First-principles data

When silicon incorporated on the aluminum sublattice (site 1 of 3) in intermetallic Ag4Al3 (space group I4mm) (site fraction 1/15) is calculated with mBEEF (remark: doubtful: it includes the strain energy of another functional's geometry), the substitution energy is 0.89 eV.